compound & symmetry & method & calculated smallest direct band-gap energy E$_g$,dir [eV] \\
\hline
In3AlSe5S & Pm & r2SCAN+rVV10 & 0.97 \\
NbLiS$_2$ & R3m & HSE06 & 1.87 \\